trigonal GaPbTeO6 (P-31c)
functional: r²SCAN
real part ε1 of the complex permittivity for 633 nm light: 4.4
ε2 at 633 nm: 2.3

TiFeCoNi (Pmmm)
functional: r²SCAN
real part ε1 of the complex permittivity for 633 nm light: 12
ε2 at 633 nm: 41

rhombohedral Bi2AuCa4 (R-3m)
functional: r²SCAN+rVV10
real part ε1 of the complex permittivity for 633 nm light: 9.7
ε2 at 633 nm: 7.8

tetragonal Pd2Mg4Y (P4_2/mnm)
functional: r²SCAN
real part ε1 of the complex permittivity for 633 nm light: -16
ε2 at 633 nm: 11

tetragonal Rh6NbHf (P4/mmm)
functional: r²SCAN
real part ε1 of the complex permittivity for 633 nm light: 7.3
ε2 at 633 nm: 35

CaRhBN (P4/nmm)
functional: r²SCAN
real part ε1 of the complex permittivity for 633 nm light: 0.70
ε2 at 633 nm: 8.4

monoclinic PtPd6Ba2Si (C2/m)
functional: r²SCAN
real part ε1 of the complex permittivity for 633 nm light: 2.3
ε2 at 633 nm: 21

La4RhAgAu2 (R-3m)
functional: r²SCAN
real part ε1 of the complex permittivity for 633 nm light: 1.4
ε2 at 633 nm: 19